DFT results

* NaGdGe28Te6Se24 in P1: r2SCAN density ρ 5.39 g/cm3, ΔE vs. competing phases 80 meV/atom, cohesive energy per atom 3.37 eV/atom
* Ni9Au2O13 in Cm: r2SCAN density ρ 7.40 g/cm3, ΔE vs. competing phases 67 meV/atom, cohesive energy per atom 4.52 eV/atom, D(EF) 0.30 per eV per atom